Calculated properties

* orthorhombic Au5Cr3 [Cmmm, No. 65], 6 GPa: SOGGA (remark: not the ground state) computed band-gap energy 0.00 eV
* rhombohedral KCl3 (potassium trichloride) [R-3m, No. 166]: HSE06 computed band-gap energy 3.88 eV
* rhombohedral ordered Cd0.25Hg0.75S [R3m, No. 160]: PBE0 computed band-gap energy 1.21 eV
* orthorhombic C4H12Si [Pnma, No. 62], 4 GPa: HSE06+D3 computed band-gap energy 7.94 eV
* trigonal Br4Cl2Ge3 [P-3m1, No. 164], (0001) biaxial strain, ε_∥ = +3.6%, ε_⊥ = 0: HSE06 computed band-gap energy 3.01 eV
* rhombohedral BiInTe3 [R3m, No. 160]: r2SCAN+D3(BJ) computed band-gap energy 0.33 eV
* orthorhombic ordered MnGaAl0.5In0.5 [Pmm2, No. 25], Pmm2 ordering, 0% unlike pairs: PBEsol+DMFT computed band-gap energy 0.00 eV
* tetragonal TaTi6 [I4/mmm, No. 139]: PBEsol computed band-gap energy 0.00 eV